Simulation summary

Task: estimate the PBEsol result for a (10-10)-oriented Cs3Cl2Br surface [P-3m1, No. 164] (8.6 Å thin film).
Answer: surface energy per unit area 0.27 J m-2

Q: What does r²SCAN give for a (11-20)-oriented RuTlF6 surface [R-3m, No. 166] (7.7 Å thin film)?
A: The surface energy per unit area is 0.10 J m-2.

Q: What does HSEsol give for a (11-20)-oriented YZrB4 surface [P6/mmm, No. 191] (6.4 Å thin film) (remark: doubtful: it includes the strain energy of another functional's geometry)?
A: The surface energy per unit area is 3.28 J m-2.

Task: estimate the r²SCAN result for a (010)-oriented HgZnSe2 surface [Cm, No. 8] (4.1 Å thin film).
Answer: surface energy per unit area 0.23 J m-2

Q: What does optPBE-vdW give for the (100) surface of Ag3AsS4 [I-42m] (8.4 Å film) (remark: doubtful: it includes the strain energy of another functional's geometry)?
A: The surface energy per unit area is 0.43 J m-2.

Task: estimate the EAM (force field) result for a (010)-oriented FePt3Ni4 surface [Immm, No. 71] (9.4 Å thin film).
Answer: surface energy per unit area 2.45 J m-2

Q: What does HSE06 give for the (001) surface of Ag2SeO4 [Fddd] (6.3 Å film)?
A: The surface energy per unit area is 0.27 J m-2.

Q: What does r²SCAN give for the (10-10) surface of Li4SrBi2 [R-3m] (4.1 Å film)?
A: The surface energy per unit area is 0.67 J m-2.

Q: What does r²SCAN give for the (11-20) surface of Sr2AsI [R-3m] (9.1 Å film)?
A: The surface energy per unit area is 0.67 J m-2.

Task: estimate the HSE06 result for a (11-20)-oriented In2Al2N3P surface [P3m1, No. 156] (5.1 Å thin film) (remark: doubtful: it includes the strain energy of another functional's geometry).
Answer: surface energy per unit area 0.71 J m-2

Q: What does r2SCAN+rVV10 give for the (100) surface of CoVO4 [Cmcm] (8.1 Å film) (remark: doubtful)?
A: The surface energy per unit area is 2.55 J m-2.

Task: estimate the HSE06 result for the (101) surface of NaAlH4 [I41/a] (13.5 Å film).
Answer: surface energy per unit area 0.20 J m-2

Task: estimate the HSE06 result for the (100) surface of PbBrI [Pnma] (8.7 Å film) (remark: doubtful: it includes the strain energy of another functional's geometry).
Answer: surface energy per unit area 0.06 J m-2

Task: estimate the SCAN+rVV10 result for the (110) surface of RuPtNi2Al4 [P4mm] (10.6 Å film) (remark: doubtful: it includes the strain energy of another functional's geometry).
Answer: surface energy per unit area 2.06 J m-2

Task: estimate the PBEsol result for a (100)-oriented SrPtAuSn2 surface [P4/nmm, No. 129] (9.4 Å thin film).
Answer: surface energy per unit area 0.82 J m-2

Q: What does HSE12 give for a (11-20)-oriented TiTa2NbMo4 surface [R-3m, No. 166] (6.8 Å thin film) (remark: doubtful: it includes the strain energy of another functional's geometry)?
A: The surface energy per unit area is 2.90 J m-2.

Q: What does HSE06 give for a (110)-oriented half-Heusler ZrNiGe surface [F-43m, No. 216] (6.2 Å thin film) (remark: doubtful: it includes the strain energy of another functional's geometry)?
A: The surface energy per unit area is 2.33 J m-2.

Q: What does PET-MAD-S 1.6 (machine-learned potential) give for a (001)-oriented CuSn2 surface [Pnma, No. 62] (11.7 Å thin film)?
A: The surface energy per unit area is 0.36 J m-2.

Q: What does MACE-MPA-0 (machine-learned potential) give for a (001)-oriented Sc2Ti2Sn2N surface [I4/mmm, No. 139] (14.7 Å thin film)?
A: The surface energy per unit area is 0.62 J m-2.

Task: estimate the PET-OMAD-S (machine-learned potential) result for a (100)-oriented Ta2Nb4CN5 surface [C2/m, No. 12] (5.6 Å thin film).
Answer: surface energy per unit area 2.29 J m-2

Q: What does PBEsol give for the (110) surface of La5Ag3 [P4/mmm] (13.3 Å film)?
A: The surface energy per unit area is 0.85 J m-2.

Q: What does PBEsol give for a (100)-oriented PdAgF4 surface [C2/m, No. 12] (14.3 Å thin film)?
A: The surface energy per unit area is 0.15 J m-2.

Q: What does MACE-MPA-0 (machine-learned potential) give for a (11-20)-oriented NaBeP surface [P-6m2, No. 187] (14.6 Å thin film)?
A: The surface energy per unit area is 1.02 J m-2.

Q: What does r²SCAN give for the (100) surface of AgZn4 [C2/m] (11.8 Å film)?
A: The surface energy per unit area is 0.75 J m-2.